Calculated properties

[r2SCAN] Li2PaPd5 in I4/mmm: wavelength (dip in reflectance) = 410 nm, reflectance (dip in reflectance) = 49 %
[r2SCAN] YMn4B in P6/mmm: mean Bader charge (Y) = 1.60 e, mean Bader charge (Mn) = -0.10 e, mean Bader charge (B) = -1.20 e
[r2SCAN] Pt6Cu5In in P2/m: resistivity times mean free path along worst axis = 10.8 ×10⁻¹⁶ Ω m²
[r2SCAN] La2ZnN2 in I4/mmm: absorption of a small sphere in water (400 to 700 nm) = 25 μm²/μm³, absorption of a small sphere in water (700 to 1350 nm) = 12 μm²/μm³
[r2SCAN] VNiIr2 in R-3m: sizes of spin moments (with spin-orbit coupling, Ni) = 0.28 μB, net spin moment (with spin-orbit coupling) = 0.24 μB per formula unit
[r2SCAN] Pd2Si in Pnma: interband ε2 (3 eV) = 14, interband ε2 (5 eV) = 7.2
[r2SCAN] Sr2Au3Zn5 in P-4m2: width of hyperbolic range = 0.00 eV, mean interband ε2 from 800 to 2500 nm = 42
[r2SCAN] half-Heusler ZrRuSb: states at the Fermi level = 1.32 per eV per atom
[r2SCAN] SiO2 in P-1: hole mass (at 11° from a) = 3.8 m_e, hole mass (at 16° from c) = 25 m_e
[r2SCAN] SrLaAu4 in Immm: reflectance (450 nm) = 36 %, reflectance (550 nm) = 53 %, reflectance (633 nm) = 55 %, reflectance (650 nm) = 55 %
[r2SCAN] MnPd4PtAs in P4/mmm: volume = 16 Å³ per atom
[r2SCAN+rVV10 shifted to the HSE06 gap] C10H8CdCl2N2 in C2/c: refractive index at 589 nm (at 22° from c) = 1.64, refractive index at 589 nm (along b) = 1.95, refractive index at 589 nm (at 41° from a) = 2.16